formula; space group; system; theory; result
orthorhombic HfWSi; Pnma; Ti-for-Hf substitution (Ti_Hf), 1 in 8; BEEF-vdW; density of states N(E) averaged over approximately EF ± 0.4 eV 0.414 states/eV per atom
tetragonal ZrNi2Si2; I4/mmm; Ge-for-Ni substitution (Ge_Ni), 1 in 10; vdW-DF2; density of states N(E) averaged over approximately EF ± 0.4 eV 0.449 states/eV per atom
hexagonal CaMg14Hf; P-6m2; Sn-for-Mg substitution (Sn_Mg) (next to 2 Ca and 10 Mg), 1 in 28; HSE06; density of states N(E) averaged over approximately EF ± 0.4 eV 0.433 states/eV per atom
monoclinic CaRuZn; C2/m; -; LDA; density of states N(E) averaged over approximately EF ± 0.4 eV 0.630 states/eV per atom
NbWS3Se; -; isolated sheet; GFN1-xTB (tight binding); density of states N(E) averaged over approximately EF ± 0.4 eV 0.584 states/eV per atom
tetragonal MgIr4Zn2Ga; P4/mmm; Si-for-Ga substitution (Si_Ga), 1 in 4; HSE06; density of states N(E) averaged over approximately EF ± 0.4 eV 0.258 states/eV per atom
CoPt3; Pmmm; Zn substituting for Pt (next to 4 Co and 8 Pt), 16.7% Zn; HSE06; "density of states N(E) averaged over approximately EF ± 0.4 eV 0.396 states/eV per atom; spin polarization near the Fermi level -6.23 %; net spin magnetic moment per cell 5.257 μB; largest single-site spin moment (m_max) 2.473 μB"
tetragonal VSi2; I4/mmm; Pb-for-Si substitution (Pb_Si), 1 in 18; LDA; density of states N(E) averaged over approximately EF ± 0.4 eV 0.457 states/eV per atom